{"compound": "C2 adsorbed on Ru(10-15) with an O precoverage of 8.9 nm⁻²", "system": "cell cross-section 1.35 nm^2", "method": "rev-vdW-DF2", "remark": "the layer rearranges into a higher form than its reference, and a lower one may exist; the search may have missed a lower arrangement of the layer", "shortest bond from adsorbate C to surface Ru [Å]": 1.94, "C-C bond length within the adsorbate [Å]": 1.36}